Simulation summary

r2SCAN+rVV10//rev-vdW-DF2 run on Al(CH3)3 adsorbed on Al/Rh-terminated RhAl(110) precovered with 3.0 PF3 per nm², 1.01 nm² cell (remark: the same calculation in rev-vdW-DF2 missed its lab check on clean surfaces; a bond is so stretched that an adsorbate may be little more than its pieces; an adsorbed state may be short-lived) finished: adsorption energy (negative if bound) = -1.56 eV, change in adsorption energy from the clean surface (positive if weaker) = 0.11 eV
rev-vdW-DF2//r2SCAN+rVV10 run on SiMe3(NMe2) adsorbed on AlN(10-10), with one OH on each top Al and one H on each top N, associative (non-dissociative) adsorption at 1.08 nm⁻² (remark: not checked against measurements; the surface is metastable, as it has a lower form) finished: adsorption energy (negative if bound) = -0.66 eV
HSE06-D3//r2SCAN+rVV10 run on EtSH adsorbed on GaN(0001), with three F for every four top Ga atoms, associative (non-dissociative) adsorption at 0.95 nm⁻² (remark: not checked against measurements; the slab has an unscreened polarization field; a bond of the surface opens) finished: adsorption energy (negative if bound) = -2.01 eV
optB88-vdW//rev-vdW-DF2 run on PtF2/Pt(111) adsorption system (remark: the same calculation in rev-vdW-DF2 missed its lab check) finished: adsorption energy (negative if bound) = -2.77 eV, formation energy (against Pt(s), HF(g) and H2(g)) = 1.60 eV
r2SCAN+rVV10//rev-vdW-DF2 run on SiBr3N(CH3)2/MoSi2(110) (tetragonal phase, Mo/Si-terminated) (remark: the same calculation in rev-vdW-DF2 missed its lab check; an adsorbate has partly split) finished: adsorption energy (negative if bound) = -2.14 eV, formation energy (against CH4(g), NH3(g), SiH4(g), HBr(g) and H2(g)) = -2.99 eV
RPBE//rev-vdW-DF2 run on SiH2I2(ads) on Mo5Si3(110) with Si termination (remark: the same calculation in rev-vdW-DF2 missed its lab check; some starts fell apart, so it may be short-lived) finished: adsorption energy (negative if bound) = -0.53 eV, formation energy (against HI(g), SiH4(g) and H2(g)) = -1.75 eV
RPBE//rev-vdW-DF2 run on Al(CH3CH(CH2)CH3)3 adsorbed on Al-terminated θ-CuAl2(001) precovered with 5.5 I per nm², 1.83 nm² surface supercell (remark: the same calculation in rev-vdW-DF2 missed its lab check on clean surfaces; it may split as it lands; the search may have missed a lower arrangement of the layer) finished: adsorption energy (negative if bound) = 0.66 eV
r2SCAN+rVV10//rev-vdW-DF2 run on TiBr4 adsorbed at 8.8 H nm⁻² precoverage on the Al-terminated γ-TiAl(110) surface, 1.37 nm² surface supercell (remark: the same calculation in rev-vdW-DF2 missed its lab check on clean surfaces; the energy of spin polarization is rev-vdW-DF2's; the slab's lower magnetic state isn't used) finished: adsorption energy (negative if bound) = -2.58 eV, change in adsorption energy from the clean surface (positive if weaker) = -0.03 eV
optB88-vdW//rev-vdW-DF2 run on SiHCl3 adsorbed on Si-terminated Mo3Si(110) precovered with 7.4 Br per nm², 1.35 nm² cell (remark: the same calculation in rev-vdW-DF2 missed its lab check on clean surfaces) finished: adsorption energy (negative if bound) = -0.44 eV
optB88-vdW//rev-vdW-DF2 run on TaCl5 adsorbed on the CH3CH(CH2)CH3-precovered Al-terminated Al3Ta(110) surface (3.6 CH3CH(CH2)CH3/nm²), 1.4 nm² surface supercell (remark: the same calculation in rev-vdW-DF2 missed its lab check on clean surfaces; the layer rearranges into a higher form than its reference, and a lower one may exist) finished: adsorption energy (negative if bound) = -0.53 eV, change in adsorption energy from the clean surface (positive if weaker) = 1.80 eV
vdW-DF2 run on octafluorocyclobutane adsorbed on bare Ni(111), associative (non-dissociative) adsorption at 1.20 nm⁻² (remark: the same calculation in r2SCAN+rVV10 missed its lab check) finished: adsorption energy (negative if bound) = -0.32 eV
rev-vdW-DF2 run on O3(ads) on Ru(0001) at a preadsorbed DMBD coverage of 1.3 nm⁻², 1.59 nm² cell, dmbd: 2,3-dimethylbutadiene (remark: this method missed its lab check on clean surfaces; includes a transfer of charge that depends on the cell, and is probably overstated; an adsorbed state may be short-lived; only a state on top of the layer, and a chemisorbed one may have been missed; it may split as it lands) finished: adsorption energy (negative if bound) = -0.81 eV
r2SCAN+rVV10//rev-vdW-DF2 run on SiHCl3 adsorbate on the NiSi(111) slab with mixed Ni–Si termination and a pre-existing adlayer of 8.6 CO units per nm², 1.16 nm² surface supercell (remark: the same calculation in rev-vdW-DF2 missed its lab check on clean surfaces; the surface itself rearranges) finished: adsorption energy (negative if bound) = -0.42 eV, change in adsorption energy from the clean surface (positive if weaker) = 0.00 eV
r2SCAN+rVV10//rev-vdW-DF2 run on Hacac adsorbed on Co/Si-terminated CoSi2(110), Hacac: acetylacetone (enol) (remark: the same calculation in rev-vdW-DF2 missed its lab check) finished: adsorption energy (negative if bound) = -1.91 eV, formation energy (against CH4(g), H2O(g) and H2(g)) = 4.12 eV
RPBE-D3//r2SCAN+rVV10 run on Si(OEt)4 adsorbed on bare monoclinic HfO2(001), coverage 0.95 per nm², intact (remark: not checked against measurements; partly dissociated, with a bond stretched by over 18%; the surface is metastable, as it has a lower form; at best metastable, as a reacted form is lower in r2SCAN+rVV10) finished: adsorption energy (negative if bound) = -2.66 eV
r2SCAN+rVV10 run on Sn(NMe2)4 adsorbed on a free monolayer of h-BN, associative (non-dissociative) adsorption at 0.74 nm⁻² (remark: not checked against measurements) finished: adsorption energy (negative if bound) = -0.65 eV
r2SCAN+rVV10 run on HNMe2 adsorbed on fluorinated MgO(111), with 13.1 bridging F per nm², associative (non-dissociative) adsorption at 1.09 nm⁻² (remark: not checked against measurements) finished: adsorption energy (negative if bound) = -0.33 eV
ωB97M-V//r2SCAN+rVV10 run on SiMe3Cl adsorbed on hydroxylated α-Al2O3(1-102), with 4.1 terminal OH and 4.1 bridging OH per nm², associative (non-dissociative) adsorption at 0.82 nm⁻² (remark: not checked against measurements; at best metastable, as a reacted form is lower in r2SCAN+rVV10) finished: adsorption energy (negative if bound) = -0.62 eV
RPBE-D3//r2SCAN+rVV10 run on NH2 adsorbed on α-cristobalite SiO2(101) with 4.9 NH2 per nm², associative (non-dissociative) adsorption at 0.61 nm⁻² (remark: not checked against measurements; the surface is metastable, as it has a lower form) finished: adsorption energy (negative if bound) = -0.40 eV
optB88-vdW//rev-vdW-DF2 run on WO2 adsorbed on Si-terminated tetragonal WSi2(112) precovered with 12.1 O per nm², 1.24 nm² cell (remark: the same calculation in rev-vdW-DF2 missed its lab check on clean surfaces; the surface itself rearranges; the layer rearranges into a higher form than its reference, and a lower one may exist; an adsorbed state may be short-lived; may include a further rebuilding of the surface) finished: adsorption energy (negative if bound) = -4.90 eV
optB88-vdW//rev-vdW-DF2 run on SiH3Cl on Si-terminated C54 TiSi2(111) with 15.4 preadsorbed F atoms per nm², 1.36 nm² surface supercell (remark: the same calculation in rev-vdW-DF2 missed its lab check on clean surfaces; the surface itself rearranges; the layer rearranges into a lower form than its reference; the layer has a lower arrangement that the search missed; may include a further rebuilding of the surface) finished: adsorption energy (negative if bound) = -0.38 eV
r2SCAN+rVV10//rev-vdW-DF2 run on atomic Cl on IrSi(011) (axes b < a < c, Si-terminated) already carrying 8.9 Cl per square nanometre, 1.57 nm² surface supercell (remark: the same calculation in rev-vdW-DF2 missed its lab check on clean surfaces) finished: adsorption energy (negative if bound) = -2.65 eV, change in adsorption energy from the clean surface (positive if weaker) = 1.15 eV
HSE06-D3//r2SCAN+rVV10 run on BF3 on an isolated monolayer of WSe2, associative (non-dissociative) adsorption at 0.66 nm⁻² (remark: not checked against measurements) finished: adsorption energy (negative if bound) = -0.27 eV
HSE06-D3//r2SCAN+rVV10 run on InMe3 adsorbed on GaAs(100)-(2×2), ending in As-S pairs, associative (non-dissociative) adsorption at 0.78 nm⁻² (remark: not checked against measurements; at best metastable, as a reacted form is lower in r2SCAN+rVV10) finished: adsorption energy (negative if bound) = -1.07 eV
RPBE-D3//r2SCAN+rVV10 run on EtSH adsorbed on Ge(111), with one H on each top Ge atom, associative (non-dissociative) adsorption at 0.80 nm⁻² (remark: not checked against measurements) finished: adsorption energy (negative if bound) = -0.27 eV
ωB97M-V//r2SCAN+rVV10 run on adsorbed NF3 on rutile SnO2(110) after fluorination to 4.7 terminal plus 4.7 bridging F per nm², associative (non-dissociative) adsorption at 0.78 nm⁻² (remark: not checked against measurements; depends on the slab's thickness) finished: adsorption energy (negative if bound) = -0.22 eV
rev-vdW-DF2 run on CH4 adsorbed on CH3-precovered Ir(211) with 8.2 CH3 per nm², 1.09 nm² surface supercell (remark: this method missed its lab check on clean surfaces) finished: adsorption energy (negative if bound) = -0.14 eV, change in adsorption energy from the clean surface (positive if weaker) = 0.08 eV
rev-vdW-DF2//r2SCAN+rVV10 run on acetylacetone (enol) adsorbed on fluorinated rutile GeO2(110), with 5.6 terminal F and 5.6 bridging F per nm², associative (non-dissociative) adsorption at 0.93 nm⁻² (remark: not checked against measurements; the gap nearly closes, so it's sensitive to the cell and method; depends on the slab's thickness) finished: adsorption energy (negative if bound) = -0.59 eV
RPBE-D3//r2SCAN+rVV10 run on CoCp2 adsorbed on fluorinated bixbyite In2O3(111), with 3.4 bridging F per nm², associative (non-dissociative) adsorption at 0.56 nm⁻² (remark: not checked against measurements; a self-trapped state could be lower; the gap nearly closes, so it's sensitive to the cell and method; a bond of the surface opens) finished: adsorption energy (negative if bound) = -1.83 eV
RPBE//rev-vdW-DF2 run on Si2H6 adsorbed on Si-terminated PtSi(011) (axes b < a < c) precovered with 4.4 PF3 per nm², 1.58 nm² surface supercell (remark: the same calculation in rev-vdW-DF2 missed its lab check on clean surfaces; the layer rearranges into a lower form than its reference; the search may have missed a lower arrangement of the layer) finished: adsorption energy (negative if bound) = 0.19 eV, change in adsorption energy from the clean surface (positive if weaker) = -0.03 eV
r2SCAN+rVV10//rev-vdW-DF2 run on PF3 adsorbed on Ru/Si-terminated CsCl-type RuSi(110) precovered with 6.2 P per nm², 0.97 nm² cell (remark: the same calculation in rev-vdW-DF2 missed its lab check on clean surfaces) finished: adsorption energy (negative if bound) = -1.04 eV, change in adsorption energy from the clean surface (positive if weaker) = 0.84 eV
RPBE//rev-vdW-DF2 run on Rh(EtCp)(cod) adsorbed on Rh(211) precovered with 11.2 H per nm², 1.78 nm² cell, cod: 1,5-cyclooctadiene (remark: the same calculation in rev-vdW-DF2 missed its lab check on clean surfaces; an adsorbate's ring lies on the surface, and has nearly left its metal) finished: adsorption energy (negative if bound) = 1.08 eV